Sc2C [P-3m1] by r²SCAN → max. atomic moment 0.10 μB, μ0M 0.00 T, abs((N_↑ − N_↓)/(N_↑ + N_↓)) at EF 0.00 %, FM stabilisation energy against the most favourable competing order -26 meV per magnetic atom
Sr₃NiO₄ [#12] by r2SCAN+U → atomic volume 15 A^3/atom
BaCrMoTe4 [P-1] by r²SCAN → ρ_calc 5.50 g/cm3, E_compound − E_competing phases 69 meV atom⁻¹, crystal binding energy relative to isolated atoms 3.70 eV per atom, Fermi-level density of states 0.15 per eV per atom
YRhB2O6 [C2/c] by r²SCAN → ΔHf -2.5 eV per atom
Sn₅Ge₄ [#143] by r²SCAN → ρ_calc 5.49 g/cm3, E_compound − E_competing phases 59 meV atom⁻¹, crystal binding energy relative to isolated atoms 3.48 eV per atom, Fermi-level density of states 0.13 per eV per atom
NbMnBe₂ [#166], j: 0.38, double counting: fixed, bands: r2scan, kelvin: 600 by r2SCAN+DMFT at 600 K with J = 0.38 eV and a fixed double counting → minimum of the magnetic-ion character at the VBM and at the CBM (DMFT, 0 if gapless or if the gap is set by a wide band) 0.00 %
Cr₂Th₃N₆ [#139] by r²SCAN → bulk modulus B 212 GPa
Li₂Cr₂B₄O₉(OH)₃ [#1] by the RPA on the volume (on r2SCAN's orbitals) → V_RPA 7.33 A^3/atom
ScAlCO [#166] by HSE06 → calculated energy band gap 1.2 eV
iron(IV) fluoride [#14] by r²SCAN → modulus of elasticity in shear 14 GPa, Young modulus 35 GPa
MnInBO₅ [#15] by r2SCAN+U → net magnetization 0.0 Bohr magnetons per atom
SrSc₂SiO₆ [#2] by r²SCAN → ΔHf -3.5 eV per atom
BaCaRe2O6 [P42/nmc] by HSE06 → calculated direct gap Eg^dir 2.65 eV, ρ_calc 8.59 g/cm3, E_compound − E_competing phases 56 meV atom⁻¹
stannic fluoride [#139] by r²SCAN → net magnetization 0.0 Bohr magnetons per atom
AgAuRu₂Se₅ [#160] by r2SCAN+rVV10 (remark: the magnetic order is undecided) → net magnetization 0.0 Bohr magnetons per atom
Fe6Ge2B [P-62m] by r²SCAN → modulus of elasticity in shear 86 GPa, Young modulus 222 GPa
barium hexafluoroantimonate [#2] by r2SCAN+rVV10 → net magnetization 0.0 Bohr magnetons per atom
PtWSe₄ [#156] by r2SCAN+rVV10 → atomic volume 22 A^3/atom
HfV₂Co [#129] by r²SCAN → atomic volume 15 A^3/atom
Ba₃Sc₂Ir₂O₁₂ [#224] by r²SCAN → bulk modulus B 156 GPa
manganic oxide [#15] by r2SCAN+U → net magnetization 0.0 Bohr magnetons per atom
LaMg₃InAs₄ [#186] by r2SCAN+rVV10 → atomic volume 26 A^3/atom
BaAlO2(O2) [C2221] by r²SCAN → ρ_calc 4.42 g/cm3, E_compound − E_competing phases 133 meV atom⁻¹, crystal binding energy relative to isolated atoms 5.17 eV per atom
Y₄GeN₃ [#194] by r²SCAN → atomic volume 17 A^3/atom